Zr2MoSi6 (C222) by LDA => density of states within about 0.2 eV of the Fermi level 0.263 states/eV per atom
Sn4PbSi3 (tin lead silicide) (R3m) by r²SCAN => density of states within about 0.2 eV of the Fermi level 0.105 states/eV per atom
VF2Cl2 (P2/c), at 4.5 GPa by LDA => density of states within about 0.2 eV of the Fermi level 0.680 states/eV per atom, spin polarisation near the Fermi level 100 %, largest spin moment on one atom 1.127 μB
W6PtAl intermetallic (Pm-3) by LDA => density of states within about 0.2 eV of the Fermi level 0.430 states/eV per atom
La2SbAs (R-3m) by LDA => density of states within about 0.2 eV of the Fermi level 0.160 states/eV per atom, mean Fermi velocity 4.627 10⁵ m/s
YLaAgCu intermetallic (F-43m) by HSE => density of states within about 0.2 eV of the Fermi level 0.538 states/eV per atom
Cu2HgSnSe2Te2 (Fmm2), +1% uniaxial strain along [010], other dimensions held by v2-sregTM => density of states within about 0.2 eV of the Fermi level 0.097 states/eV per atom
RuIr2Si2 (ruthenium iridium silicide) (P-3m1) by HSE => density of states within about 0.2 eV of the Fermi level 0.331 states/eV per atom, shear modulus (Hill average) 115.5 GPa, Young's modulus (Hill average) 302.4 GPa, elastic constant C11 434.4 GPa, elastic constant C12 192.8 GPa, elastic constant C13 207.1 GPa